At the rev-vdW-DF2 level, the elementary step HCOOH* → CHOH* + O* on Ru(10-15) precovered with 1.8 cyclopentadienyl groups per nm² (cell cross-section 1.69 nm^2) shows a breaking O-C bond distance at the TS of 1.91 Å, a magnitude of the imaginary vibrational wavenumber at the saddle point, slab kept rigid of 299 cm-1, a Bader charge on the adsorbate in the transition state (net) of -0.74 e and a ΔE_ZPE‡ for the forward reaction of -0.04 eV.
At the rev-vdW-DF2 level, the dissociation of adsorbed CO2 into adsorbed CO and O on the Al/Ru-terminated RuAl(110) surface shows a breaking O-C bond distance at the TS of 1.62 Å, a magnitude of the imaginary vibrational wavenumber at the saddle point, slab kept rigid of 355 cm-1, a Bader charge on the adsorbate in the transition state (net) of -1.15 e and a ΔE_ZPE‡ for the forward reaction of -0.04 eV.
At the rev-vdW-DF2 level, the surface reaction OCHCC(O)O_ads → CHCC(O)O_ads + O_ads on single-crystal Ir(100) (remark: the barrier may be too low, as DFT didn't follow the whole path) shows a breaking O-C bond distance at the TS of 2.22 Å, a magnitude of the imaginary vibrational wavenumber at the saddle point, slab kept rigid of 207 cm-1, a Bader charge on the adsorbate in the transition state (net) of -1.40 e and a ΔE_ZPE‡ for the forward reaction of -0.08 eV.